amorphous HfO2 with 6.7 OH/nm², band of the O-H stretch of weakly hydrogen-bonded OH bonded to two Hf (one mode per cell) at the reacting site after the step O-H* + SiMe3(NMe2) → O-SiMe3* + HNMe2, 1.2 nm² supercell by rev-vdW-DF2 (remark: such values missed their lab check in r2SCAN+rVV10; one small patch, and a learned potential made the glass; the product may have lower forms) -> harmonic wavenumber 3677 cm-1
cubic gallium arsenide, O-Mg pair (OAs–MgGa), charge -2, Cs symmetry, local vibrational mode: the 2nd highest of 3, shared by the defect's O and Mg by DFT-r2SCAN -> share of the mode's kinetic energy (on the defect's O) 0.75, share of the mode's kinetic energy (on the defect's Mg) 0.21, angle of the motion from a ⟨100⟩ direction (for the defect's O) 24 degrees
IGZO (InGaZnO4) (space group #10), Co replacing Ga (CoGa), Ga and Zn ordered in rows, charge -1, spin 3/2, about Cs symmetry, nucleus: Co with 5 O at 2.00 to 2.26 Å, part of the defect and with the most spin by r2SCAN on HSE06 geometries (remark: transition-metal guests' couplings missed their lab check; the orbital term is left out, and may be large; in a test radical the isotropic part was over 25% off the all-electron value) -> isotropic ⁵⁹Co hyperfine coupling a -136 MHz, axial ⁵⁹Co hyperfine coupling b (A∥ = a + 2b) -11.1 MHz
Ga-vacancy defect near the interface of a pseudomorphically strained In0.5Ga0.5As epilayer on InP(001), 8.1 Å inside the In0.5Ga0.5As layer from interface no. 1, 4-fold As coordination by TASK (remark: one site in one model; one charge is only metastable; the defect moves or rebonds away from this site; the same calculation in HSE06 missed its lab check) -> transition level above valence band of In0.5Ga0.5As (+3/+2) -0.07 eV
the reaction WO(CH3)Cl3* + H* → WOCl3* + CH4* on W(110) by optB88-vdW//rev-vdW-DF2 (remark: this method puts whole depositions too far uphill) -> reaction energy (each species adsorbed separately) -0.40 eV
wurtzite GaN (space group P63mc), Ca on Ga's site next to Si on Ga's site, charge +1, spin 1/2, about C1 symmetry, nucleus: Ga with 4 N at 1.93 to 1.96 Å, 1.96 Å from the atom with the most spin by DD-PBE0 on HSE06 geometries (remark: the isotropic part lacks core polarization) -> isotropic ⁶⁹Ga hyperfine coupling a -93.5 MHz, axial ⁶⁹Ga hyperfine coupling b (A∥ = a + 2b) 1.86 MHz
aqueous-phase reaction of OH⁻ with Si(SiH3)F2-SiH3 (Si cluster model) that breaks the Si-Si bond, microsolvated by 6 extra waters, 1 mol/L etchant, associative route by ωB97M-V/SMD//B3LYP-D4 (remark: this method missed its lab check; the vibrations don't confirm a saddle) -> electronic energy of the second transition state relative to the separated reactants (Si-Si breaks) -78.2 kJ/mol
Ga-Zn-O in the amorphous phase (Ga:Zn at. ratio 5:1), O atom (bonded to 2 Ga and 1 Zn; 3.53 Å from the defect) at interstitial H (charge +1; as a hydroxyl; nearest metals Ga at 2.5 Å, Ga at 2.5 Å, Ga at 2.8 Å, Zn at 3.1 Å and Zn at 3.3 Å) by DFT-r2SCAN (remark: not checked against measurements; a learned potential made the glass; without the cell's charged background, about 0.2 eV higher per unit of positive charge; with the core hole its sign may differ) -> initial-state O 1s binding-energy shift (relative to its element's mean in the defect-free film) 0.00 eV, initial-state O 1s binding-energy shift (relative to the same atom without the defect) 0.43 eV
(0001) face of hexagonal-phase La2O3 after hydroxylation, with OH at an areal density of 10.0 nm⁻², N atom (in C4H12N2Ti; bonded to 2 C and Ti; accepting an H bond from O; one of 2 alike) of the adsorbed product of the step O-H* + O-Ti(NMe2)3* → (O)2Ti(NMe2)2* + HNMe2 (earlier: Ti(NMe2)4 binds at O-H and loses NMe2 as HNMe2), adsorbed at an areal density of 0.83/nm² by r2SCAN ΔSCF on r2SCAN+rVV10 geometries (remark: not checked against measurements; one of several forms of this termination; the surface is metastable, as it has a lower form; the product may have lower forms; a little less sure, as it converged slowly) -> core-level N 1s binding-energy shift (relative to N bonded to 2 C and Ti in gaseous Ti(NMe2)4) -1.27 eV, final-state (screening) part of the N 1s shift (relative to N bonded to 2 C and Ti in gaseous Ti(NMe2)4) -0.68 eV
H2* → 2 H* on acac-precovered Mo(321) (2.4 acac/nm²), 1.67 nm² cell, acac: acetylacetonate by r2SCAN+rVV10//rev-vdW-DF2 (remark: the same calculation in rev-vdW-DF2 missed its lab check on clean surfaces' barriers; it may split as it lands) -> activation barrier from the adsorbed reactant 0.04 eV
anatase TiO2(001) ALD starting surface with 4.7 terminal hydroxyls (OH) per nm², reaction O-Ti(OEt)3* + H2O → O-Ti(OH)(OEt)2* + EtOH (co-reactant's ligand exchange; following O-H* + Ti(OEt)4 → O-Ti(OEt)3* + EtOH; the grafted Ti is bonded to one O and one OH of the surface), surface cell area 1.28 nm² by HSE06-D3(BJ)//r2SCAN+rVV10 (remark: r2SCAN+rVV10 missed its lab check on barriers) -> activation barrier (from the adsorbed state) 0.65 eV, transition-state energy (relative to the separated reactants) 0.20 eV, reverse barrier (from the adsorbed products) 0.77 eV, overall barrier (largest rise from any state to a later one, desorption included) 0.85 eV
the reaction HfH(NH2)F* → Hf(NH2)F* + H* on Hf/N-terminated HfN(100) by RPBE//rev-vdW-DF2 (remark: this method puts whole depositions too far uphill) -> reaction energy (each species adsorbed separately) 0.22 eV
ZnTe (F-43m) with N on 6.25% of the Te sites (1.1×10²¹ cm⁻³), periodic array of neutral dopants, at the undoped r2SCAN+rVV10 lattice, no spin-orbit coupling by LAK on r2SCAN geometries (remark: not checked against measurements) -> band velocity relative to the undoped band's (corrected for the array's band folding, at the Fermi surface) 0.93, spectral weight kept by the unfolded band (at the Fermi surface) 83 %, share of the band on N (at the Fermi surface) 1.5 %, share of the band on the replaced atom before doping (at the Fermi surface) 5.1 %
Si0.5Ge0.5 grown pseudomorphically on Si(001), Si atom (bonded to 2 Si at 2.36 Å and 1 Ge at 2.48 Å; 2.1 Å from the defect's centre; 6.0 Å into the Si0.5Ge0.5 from the interface) at a Ge vacancy (charge -2; 4.9 Å into the Si0.5Ge0.5 from the interface) in a stack by PBEsol ΔSCF on HSE06 geometries (remark: atoms' shifts narrowly missed their lab check; one small model of the interface; the frozen core made Si's shifts 12% too large in test molecules) -> core-level Si 2p binding-energy shift (relative to the mean line inside the Si0.5Ge0.5 without the defect) -0.66 eV, initial-state part of the Si 2p shift (relative to the mean line inside the Si0.5Ge0.5 without the defect) -0.46 eV, final-state (screening) part of the Si 2p shift (relative to the mean line inside the Si0.5Ge0.5 without the defect) -0.20 eV
supported Zn_2 cluster on hydroxylated α-Al2O3(0001) at a bridging-OH density of 15.3 nm⁻², lowest-energy structure found, unreacted with the surface by r2SCAN+rVV10 (remark: this method missed its lab check) -> binding energy per atom against isolated adatoms (positive if bound) 0.01 eV, energy to detach one atom as an isolated adatom 0.02 eV, energy per atom relative to the bulk metal 1.40 eV, binding energy per atom against free atoms (positive if bound) 0.28 eV
low quartz (silica), P-Ga pair (PSi–GaSi), charge +1, spin 1/2, about C1 symmetry, nucleus: Si with 4 O at 1.60 to 1.64 Å, 3.87 Å from the atom with the most spin by r2SCAN on HSE06 geometries (remark: HSE06, which gave the structure, may spread the hole too far) -> net spin on the atom (in its Voronoi cell) -0.001 electrons
amorphous Ga-Zn oxide (Ga:Zn = 1:1), O atom (bonded to 2 Ga and 1 Zn; 2.63 Å from the defect) at an O vacancy holding two H (charge 0; as two H on metals; the missing O was bonded to 2 Ga and 1 Zn; nearest metals Ga at 1.8 Å, Zn at 2.0 Å, Zn at 3.0 Å, Zn at 3.1 Å and Ga at 3.2 Å) by LAK on r2SCAN geometries (remark: such values missed their lab check; a learned potential made the glass; includes a lasting rearrangement of the glass) -> quadrupole coupling C_Q of ¹⁷O 5.12 MHz
surface decomposition of CH4* to CH3* + H* on the Al termination of NiAl(100) by optB88-vdW//rev-vdW-DF2 (remark: not checked against measurements) -> reaction energy (each species adsorbed separately) -0.73 eV
CH3C(O)2CHC(CH)O adsorbed on the Ir (100) facet by r2SCAN+rVV10//rev-vdW-DF2 (remark: the same calculation in rev-vdW-DF2 missed its lab check) -> formation energy (against CH4(g), H2O(g) and H2(g)) 5.18 eV
Cl-Si(100) surface (2×1, 1 Cl on each dimer atom), etch step (*Ge)(*Si)(*SiCl)SiCl + Cl2(g) → (*Si)(*SiCl)SiCl2 + *GeCl (Cl2 breaking the Si-Ge back bond; Ge in place of one of the site's Si neighbours), 1.18 nm² supercell by r2SCAN+rVV10 -> zero-point correction to the adsorption energy before reaction 0.01 eV, zero-point correction to the reaction energy (from the separated reactants to the product) 0.03 eV
the reaction CH3N* → CH2N* + H* on Si/Ti-terminated Ti5Si3(0001) by harmonic transition-state theory on optB88-vdW//rev-vdW-DF2 (remark: the same calculation in rev-vdW-DF2 missed its lab check on barriers; the program warned about an electronic state) -> log10 of the forward rate constant in s⁻¹ (200 °C) 5.0, log10 of the forward rate constant in s⁻¹ (300 °C) 6.3, log10 of the forward rate constant in s⁻¹ (400 °C) 7.3, log10 of the backward rate constant in s⁻¹ (300 °C, per site at unit coverages) -0.1
the reaction HCOOH* → COOH* + H* on Rh(211) precovered with 1.7 hfac per nm², 1.78 nm² cell, hfac: hexafluoroacetylacetonate by harmonic transition-state theory on rev-vdW-DF2 (remark: this method missed its lab check on clean surfaces' barriers; the layer has a lower arrangement that the search missed; the search may have missed a lower arrangement of the layer; any barrier to entering the layer is left out; the saddle is mainly another motion than the bond's breaking) -> log10 of the reaction probability per collision from the gas (300 °C, if the layer doesn't block it) 0.0
boron nitride (BN) (space group #216), Mg-C pair (MgB–CN), charge -1, spin 1/2, about C3v symmetry, nucleus: Mg with 3 N at 1.83 Å and 1 C at 1.88 Å, part of the defect, 1.88 Å from the atom with the most spin by DFT-HSE06 (remark: the isotropic part lacks core polarization) -> principal ²⁵Mg hyperfine value (smallest in size) -29.7 MHz, principal ²⁵Mg hyperfine value (middle in size) -29.7 MHz, principal ²⁵Mg hyperfine value (largest in size) -50.5 MHz
attack of the HO2⁻ anion on the Si-N bond of the silicon nitride model cluster Si(NHSiH3)(NH2)2-NHSiH3 in aqueous solution, cleaving it with the O-O bond of the anion preserved, microsolvated by 3 extra waters, 1 mol/L etchant, associative route by ωB97M-V/C-PCM//B3LYP-D4 (remark: this method missed its lab check; in ωB97M-V/SMD it lies below a neighboring minimum, so is no barrier from that side) -> Gibbs energy of the first transition state relative to the separated reactants (Si-O forms, 25 °C) 40.6 kJ/mol
free-standing (101)-oriented anatase TiO2 film (I41/amd, 6 cation layers thick), 2×1 cell with bare faces: 1 Zr substituted for Ti, 39 Å² cell, dopant layer = 2nd cation layer from the surface by LDA on r2SCAN+rVV10 geometries (remark: the same calculation in r2SCAN+rVV10 missed its lab check) -> segregation energy from the film's middle (negative if favorable) -0.058 eV per Zr
4H-silicon carbide, Cl replacing C (ClC), 4H polytype, C(h) site, neutral charge state, 1 unpaired electron, defect concentration 1×10²⁰ cm⁻³, directionally averaged by r2SCAN + T-matrix and Boltzmann transport (remark: this method missed its lab check; leaves out scattering by the defect's spin or reorientation) -> lattice thermal conductivity at 200 K 400 W/(m K), lattice thermal conductivity at 400 K 153 W/(m K), lattice thermal conductivity at 600 K 101 W/(m K)
In-Ga-O in the amorphous phase (In:Ga at. ratio 1:1), O atom (bonded to 2 In and 2 Ga; 3.80 Å from the defect) at interstitial H (charge +1; as a hydroxyl; nearest metals Ga at 2.5 Å, In at 2.7 Å, In at 2.7 Å, Ga at 2.8 Å and In at 3.1 Å) by DFT-r2SCAN (remark: not checked against measurements; a learned potential made the glass; without the cell's charged background, about 0.2 eV higher per unit of positive charge; with the core hole its sign may differ) -> initial-state O 1s binding-energy shift (relative to its element's mean in the defect-free film) 0.80 eV, initial-state O 1s binding-energy shift (relative to the same atom without the defect) 0.01 eV
cation-codoped polar orthorhombic ZrO2 containing Ca (3.12% of cation sites) and W (3.12% of cation sites), zero stress, one Zr30CaWO64 SQS supercell, coherent switching, oxygen moving across the cation planes, Pbcm pathway by r2SCAN+rVV10 (remark: not checked against measurements) -> switching barrier 129.3 meV per formula unit, energy of the reversed state relative to the start, with the dopants left in place 0.1 meV per formula unit, spontaneous polarization (half the charge switched along c) 67.2 μC/cm²
aqueous equilibrium [Ag(SO4)(H2O)3]⁻ ⇌ [Ag(SO4)(OH)]²⁻ + 2 H2O + H⁺, ligand, in any protonation state: sulfate by r2SCAN-D4/SMD//B3LYP-D4 with 12 explicit outer waters (remark: the same calculation in ωB97M-V/SMD missed its lab check; the method's mean absolute error on like measurements is 2.6 log units) -> pKa at 25 °C 5.7
borophosphosilicate glass (Si28B6P4O75, B:P:Si = 3:2:14), reaction Si-O + HBr → Si-Br + H-O of one molecule with one Si-O bond, initial state with the molecule next to one representative site: d(Si–O) = 1.63 Å, ∠Si–O–Si = 141°, attacked Si neighbors 4 O, leaving O neighbors 2 Si by r2SCAN+rVV10 (remark: the glass is a bond-switching model) -> Bader charge of the attacked Si 3.28 e, Bader charge of the leaving O -1.64 e, Bader charge of the molecule's Br -0.20 e, Bader charge of the transferred H 0.21 e
reaction N2H4* → 2 NH2* on Ru(0001) precovered with 1.9 (MeCp) per nm², 1.59 nm² surface supercell by rev-vdW-DF2 (remark: this method missed its lab check on clean surfaces' barriers; the clean surface's cell may differ in width) -> energy of the transition state less that on the clean surface, both relative to the gas 0.59 eV
polar orthorhombic (Pca21) Hf0.5Zr0.5O2 with Al on 6.25% of the cation sites and compensating vacancies on 1.56% of the O sites, clamped to the polar phase's (001) plane at +1% biaxial strain, in its own lowest orientation, one quasi-random Hf15Zr15Al2O63 cell by DFT-r2SCAN (remark: not checked against measurements) -> energy relative to the polar Pca21 film -5.0 meV per formula unit